Formula; Symmetry; Case; Theory; Remark; Result
gas-phase dissociative electron attachment e⁻ + FeCp → Fe + Cp⁻; -; -; B2GP-PLYP-D3(BJ)//ωB97X-D3(BJ); "not checked against measurements; a ground state's spin is unsure"; reaction threshold energy from thermochemistry at 0 K 0.62 eV
amorphous InGaZnO4 of low density (5.53 g/cm³); -; "O atom (bonded to 2 In and 1 Ga; 3.12 Å from the defect) at an O vacancy (charge +2; the missing O was bonded to 1 In, 1 Ga and 1 Zn; nearest metals Ga at 2.0 Å, Zn at 2.1 Å, In at 2.3 Å, Ga at 2.6 Å and Ga at 3.3 Å)"; DFT (r2SCAN); "such values missed their lab check; a learned potential made the glass; includes a lasting rearrangement of the glass"; "¹⁷O C_Q 5.38 MHz; EFG asymmetry parameter η 0.57"
monoclinic HfO₂; P2₁/c; Pdᵢ center, in the most stable geometry along its diffusion pathway; hybrid DFT (HSE06); not checked against measurements; "lowest principal value of the elastic dipole tensor for q = +2, EF = E_VBM (positive = expansive) 7.4 eV; intermediate principal double-force moment of the defect (elastic dipole, positive = expansive), charge +2, Fermi level at the top of the valence band 16.2 eV; highest elastic dipole principal value for the defect with charge +2, Fermi level at the top of the valence band (expansion positive) 17.8 eV"
amorphous indium-zinc oxide (5:1 In:Zn); -; "In atom (bonded to 4 O; 3.40 Å from the defect) at an O vacancy holding two H (charge 0; as two H on metals; the missing O was bonded to 4 In and 1 Zn; nearest metals Zn at 1.7 Å, In at 2.4 Å, In at 2.6 Å, In at 2.7 Å and In at 2.7 Å)"; LAK on r2SCAN geometries; "such values missed their lab check, which had only other elements; a learned potential made the glass"; quadrupole coupling constant C_Q of ¹¹⁵In 315 MHz